crystal, symmetry, system, theory, remark, result
Si2ON2, "Cmc2_1, No. 36", "Sr atom occupying a Si lattice site, in the growth that favours it most, with chemical potentials relative to the elements of -3.13 eV for Sr and -1.6 eV for Si", r²SCAN with HSE06 band edges, not converged with the cell's size; not checked against measurements, formation energy with Fermi level at valence band top (charge +2) 6.37 eV; formation energy with Fermi level at valence band top (charge 0) 9.16 eV; formation energy with Fermi level at valence band top (charge -2) 13.13 eV
amorphous Ga-Zn-O with Ga:Zn = 1:1, -, "Zn atom (neighbours O at 1.93, 2.03 and 2.09 Å; nearest metal Zn at 2.76 Å; 1.88 Å from the defect) with the most spin in its sphere at an O vacancy (charge +1; the missing O was bonded to 4 Zn; nearest metals Zn at 1.9 Å, Zn at 1.9 Å, Zn at 2.1 Å, Zn at 2.8 Å and Ga at 3.3 Å)", DFT-r2SCAN, a learned potential made the glass; this form is never the stable one in HSE06, net s spin on the atom (in its PAW sphere) 0.070 electrons; net p spin on the atom (in its PAW sphere) 0.050 electrons; net d spin on the atom (in its PAW sphere) 0.008 electrons
D022 HfGa3, I4/mmm, "(101) top surface, current in that plane and perpendicular to [010], single crystal with fully diffuse surfaces", r²SCAN + a Boltzmann size-effect model, not checked against measurements; its bulk resistivity comes from a calculation that missed its lab check, square-wire resistivity at 295 K (5 nm wide) 43.4 μΩ cm; square-wire resistivity at 295 K (10 nm wide) 27.5 μΩ cm; square-wire resistivity at 295 K (20 nm wide) 19.5 μΩ cm
gas-phase reaction [AlH2(NEt2)]2 → 2 AlH2(NEt2), -, -, CCSD(T)//PBE0-D3(BJ), not checked against measurements, dissociation enthalpy at 298 K 233.7 kJ/mol
rutile TiO2 with 1 Ti replaced by Y and 1 interstitial lithium in a supercell of 8 formula units, -, "lowest arrangement found, stress-free, space group P1, the ideal rutile cell's axes a ≤ b", r²SCAN+rVV10, "not checked against measurements; the cell is polar, so this may be a frozen ferroelectric's response; undoped rutile TiO2 comes out much too soft; includes local shifts around the defects", ionic polarization from formal charges 12.6 μC/cm²
the gas-phase reaction NbI5 → NbI4 + I, -, -, r²SCAN+rVV10//PBE0-D3(BJ), not checked against measurements, reaction enthalpy at 298 K 146.8 kJ/mol
gas-phase ion-pair formation e⁻ + SiH2F(NsBu2) → SiHF(NsBu2)⁺ + H⁻ + e⁻, -, -, B2GP-PLYP-D3(BJ)//ωB97X-D3(BJ), not checked against measurements, thermochemical threshold energy at 0 K 9.50 eV
atomic H adsorbed on Ru(0001) precovered with 2.5 chd per nm², -, "1.59 nm² cell, chd: 1,3-cyclohexadiene", RPBE//rev-vdW-DF2, the same calculation in rev-vdW-DF2 missed its lab check on clean surfaces; the clean surface's cell may differ in width, change in adsorption energy from the clean surface (positive if weaker) 0.15 eV
low-density a-InGaZnO4 (ρ = 5.53 g/cm³), -, "O atom (bonded to 1 Ga and 3 Zn; 3.15 Å from the defect) at an O vacancy (charge 0; the missing O was bonded to 1 In, 1 Ga and 1 Zn; nearest metals Zn at 2.2 Å, In at 2.2 Å, Ga at 2.6 Å, Zn at 3.2 Å and Zn at 3.3 Å)", DFT-r2SCAN, such values missed their lab check; a learned potential made the glass; it may ionize in a larger cell, quadrupole coupling C_Q of ¹⁷O -2.65 MHz; field-gradient asymmetry η 0.82
anatase TiO2 with 1 Hf for Ti in 8 formula units, -, "(101) film at 0% biaxial strain, space group P-42m", r²SCAN+rVV10, not checked against measurements, strain energy relative to the stress-free cell 0.0 meV per formula unit; mean in-plane stress (positive if tensile) 0.0 GPa
gas-phase silylation reaction YCl3 + SiH4 → Y(SiH3)Cl2 + HCl, -, -, transition-state theory with Eckart tunneling on ωB97M-V//ωB97X-D3(BJ), "not checked against measurements; in ωB97M-V at 300 °C it's limited by the products' separation, so only an upper bound", "log10 of the reaction probability per collision (100 °C, high-pressure limit) -30.7; log10 of the reaction probability per collision (200 °C, high-pressure limit) -23.9; log10 of the reaction probability per collision (300 °C, high-pressure limit) -19.5; log10 of the reaction probability per collision (400 °C, high-pressure limit) -16.5"
the gas-phase ion-pair formation e⁻ + Ru(allyl)I(CO)3 → Ru(allyl)(CO)3⁺ + I⁻ + e⁻, -, -, ωB97M-V//ωB97X-D3(BJ), not checked against measurements, thermochemical threshold energy at 0 K 6.11 eV
"near-interface Si dangling bond (back bonds: 2 Si, 1 O) in a HfO2/SiO2/Si(001) stack", -, "0.5 Å into the Si from interface 4, the lower (001) face of Si against SiO2, total charge +1, reaction: Si-H + H on an anion → bare Si + H2", DFT-r2SCAN, one path at one site in one model; the reactants have a lower arrangement; only H's modes are counted; the same calculation in HSE06 missed its lab check, zero-point correction to the forward barrier (with hydrogen) -0.200 eV; zero-point correction to the forward barrier (with deuterium) -0.141 eV; zero-point correction to the reverse barrier (with hydrogen) -0.049 eV; zero-point correction to the reverse barrier (with deuterium) -0.034 eV; zero-point correction to the reaction energy (with hydrogen) -0.151 eV; zero-point correction to the reaction energy (with deuterium) -0.107 eV
"bare Cu(111) vs. methylated a-SiO2 as a SiOCH model (2.8 nm⁻² Si-CH3, 1.4 nm⁻² OH)", -, "initial uptake of AlCl3 after the inhibitor (dimethylamino)trimethylsilane (100 Pa; a full layer wherever it stays), precursor at 10 Pa", transition-state theory on optB88-vdW//r²SCAN+rVV10 (no better than guessing on published processes), "r2SCAN+rVV10 missed its lab check on sticking probabilities; first steps on ideal surfaces, not a film's selectivity; one patch of a glass that a learned potential made; the limits are for a further step that takes 1 s or no time; the slab may have a lower form; this approach missed its lab check on selectivity; uptake on Cu(111) may be too high", lower limit of log10 of the uptake rate on Cu(111) over that on SiOCH (150 °C) -3.8; lower limit of log10 of the uptake rate on Cu(111) over that on SiOCH (250 °C) 0.1; lower limit of log10 of the uptake rate on Cu(111) over that on SiOCH (350 °C) -1.6; upper limit of log10 of the uptake rate on Cu(111) over that on SiOCH (150 °C) 6.5; upper limit of log10 of the uptake rate on Cu(111) over that on SiOCH (250 °C) 6.2; upper limit of log10 of the uptake rate on Cu(111) over that on SiOCH (350 °C) 6.0
MgO, -, "Ga hopping between interstitial positions, path: the lowest for long-range travel, charge +3", DFT-r2SCAN, a rival form or path lies close; not checked against measurements, lowest principal value of the saddle's elastic dipole less the ground state's orientation average (positive if it expands the crystal) -18.6 eV; middle principal value of the saddle's elastic dipole less the ground state's orientation average (positive if it expands the crystal) 9.7 eV; highest principal value of the saddle's elastic dipole less the ground state's orientation average (positive if it expands the crystal) 11.1 eV
"OH adsorbed on the O-precovered (10.7 nm⁻²), Al/Ni-terminated NiAl(110) surface", -, 0.94 nm² cell, r²SCAN+rVV10//rev-vdW-DF2, the same calculation in rev-vdW-DF2 missed its lab check on clean surfaces; the surface itself rearranges; an adsorbed state may be short-lived, formation energy (against H2O(g) and H2(g)) -1.12 eV; change in adsorption energy from the clean surface (positive if weaker) -0.31 eV